Computed values

Q: What does MS0 give for SrLuZn2Si2 (space group P-3m1) (on the lattice of SrLaZn2Si2)?
A: The average DOS within approximately ±0.2 eV of the Fermi level is 0.421 states/eV per atom.